Simulation summary

At the r²SCAN+rVV10 level, the (10-10) surface of La2Th [P6/mmm] shows a surface energy of 1.1 J/m2. At the r²SCAN level, the (112) surface of Ba4SrAs4 [Cmce] shows a surface energy of 0.6 J/m2. At the r²SCAN level, triclinic Al2GeO5(001) surface [P-1, triclinic] shows a surface energy of 1.7 J/m2. According to r²SCAN, hexagonal Ti3TaO2(10-13) surface [P-6m2, hexagonal] has a surface energy of 2.1 J/m2.